First-principles data

At the LAK level, NbMoTi$_2$O$_8$ [C222, #21] (remark: doubtful: it includes the strain energy of another functional's geometry) shows a heat of formation of -2.90 eV atom⁻¹.
At the r²SCAN+D3(BJ) level, Hf2PtSe4Te2 [Cm] shows a heat of formation of -0.97 eV atom⁻¹.